Computed values

We ran r2SCAN on monoclinic CuF2 in P21/c and found that its density of states N(E) averaged over approximately E_F ± 0.2 eV is 0.623 states/eV per atom.